Computed values

Na6CS [P-6m2] by DFT-PBEsol → heat of formation 0.15 eV per atom
Zn4SSe2Te [Pm] by LAK (remark: doubtful: it includes the strain energy of another functional's geometry) → heat of formation -0.83 eV per atom
CuPt-ordered InGaSb2 [R3m] by PET-OMat-S (machine-learned potential) → heat of formation -0.11 eV per atom
BiInGa2O6 [R-3], R-3 order with 100% unlike pairs by DFT (LDA) (remark: doubtful: it includes the strain energy of another functional's geometry) → heat of formation -1.82 eV per atom
Rb2PbSnI6 [P4/mmm] by PET-OMat-S+D3(BJ) (machine-learned potential) → heat of formation -1.17 eV per atom
Ag3Ga3S2Se4, two-dimensional crystal by MACE-MPA-0 (machine-learned potential) → heat of formation -0.33 eV per atom
RuCrCN [P63mc] by DFT-PBEsol → heat of formation 0.06 eV per atom
Mn2FeTe3 [R32] by DFT (r2SCAN) (remark: doubtful: it includes the strain energy of another functional's geometry) → heat of formation -0.19 eV per atom
Ni2CuSn [F-43m] by DFT-PBEsol → heat of formation -0.04 eV per atom
FePtPdNi [Pmmm] by RPBE (remark: doubtful: it includes the strain energy of another functional's geometry) → heat of formation -0.12 eV per atom
bismuth orthoniobate (BiNbO4) [Pmn21] by DFT-PBE → heat of formation -2.05 eV per atom
VTaSi4 [C2/m] by SCAN (remark: doubtful: it includes the strain energy of another functional's geometry) → heat of formation -0.33 eV per atom
TiWAl2Co2 [C2221] by AM05 (remark: doubtful: it includes the strain energy of another functional's geometry) → heat of formation -0.35 eV per atom
TiSiC2 [P63mc] by PET-OMat-S (machine-learned potential) → heat of formation -0.08 eV per atom
PbTi2SnO6 [P4mm] by DFT (r2SCAN) → heat of formation -2.54 eV per atom
Mn3FeGe4 [R3] by DFT-PBEsol (remark: doubtful: it includes the strain energy of another functional's geometry) → heat of formation -0.18 eV per atom
LaPdIn2 [Cmmm] by DFT-PBE (remark: doubtful: it includes the strain energy of another functional's geometry) → heat of formation -0.61 eV per atom
FeRhSi [Pnma] by DFT-PBE → heat of formation -0.49 eV per atom
AlB2-type molybdenum diboride by PET-OMat-S (machine-learned potential) → heat of formation -0.30 eV per atom; vs experimental value: formation enthalpy -96.3 kJ/mol (hexagonal, 298 K)
Tl2MnGe2O6 [Fdd2] by PBE+U → heat of formation -1.79 eV per atom
Co4HfZrSi4 [Cmmm] by PET-OMat-S (machine-learned potential) → heat of formation -0.78 eV per atom
ordered Zr0.5Hf0.5Ge [Immm] by DFT-PBE → heat of formation -0.54 eV per atom
TaAl2 [Fm-3m] by AM05 → heat of formation 0.68 eV per atom
Mn3Ge [Pm-3m] by DFT-PBEsol → heat of formation -0.06 eV per atom